DFT results

At the r2SCAN meta-GGA level, substitutional Nb on the Ta site in Cs2TaClBr5 [I4mm, #107] (1 in 4) shows an a-axis lattice constant of 7.651 Å, a lattice constant c of 10.75 Å, an average of the 6 shortest interatomic distances from the doping site of 2.576 Å and a ΔV/V (per-atom volumes) of 0.188 %.
At the AM05 level, ordered W0.5Mo4.5Ge2Si [P1, #1] shows a DOS within ~0.4 eV of E_F of 0.648 states/eV per atom.
According to PET-MAD-S 1.6 (machine-learned potential), V6W5Mo(0 0 1) surface [Immm, #71] (12.9 Å film) has a γ_surf of 3.34 J m⁻².
According to r2SCAN meta-GGA, a neutral Al interstitial in MgGd3AlS7 [P63] (24-atom cell) has a computed largest energy gap near the Fermi level of 1.476 eV and a computed HOMO-LUMO energy gap ΔE_HL of 0.243 eV.